Simulation summary

Formula, Space group, Case, Functional, avg. NN distance r_NN [Å], Shortest O–X distance (X in the first shell) [Å], Maximum first-shell bond length around oxygen [Å]
O5Ta2, Cmmm, "under uniaxial strain of +2% in the [010] direction, other dimensions fixed", PBE, 1.961, 1.936, 2.278